At the DFT (LDA) level, a free-standing 2D crystal of WSe2 (tungsten diselenide) shows an electron affinity χ of 3.89 eV.
At the EV93 level, a (010)-oriented surface of LiRbO (space group No. 62) (8.7 Å film) shows an electron affinity χ of 1.34 eV.
At the DFT-PBEsol level, a (010) film of MgSiPAs (about 8 Å thick ({110} on the underlying tetragonal axes)) shows an electron affinity χ of 4.34 eV.
At the SOGGA level, a (11-20)-oriented surface of Al4InP3Sb2 (space group No. 160) (6.2 Å film) shows an electron affinity χ of 4.91 eV.
According to DFT-HSE06, a (11-20)-oriented surface of NiPtHf2Si2 (space group No. 160) (4.2 Å film) has an electron affinity χ of 3.48 eV.
According to DFT-HSE06, the (001) surface of Sr2VN3 (space group C2/c) (18.3 Å film) has an electron affinity χ of 1.78 eV.
According to vdW-DF3-opt2, a (010)-oriented surface of AlSc5N6 (space group No. 65) (19.8 Å film) has an electron affinity χ of 3.55 eV.
According to HSE12, a (001)-oriented surface of NaAsS2 (space group No. 15) (8.2 Å film) has an electron affinity χ of 3.47 eV.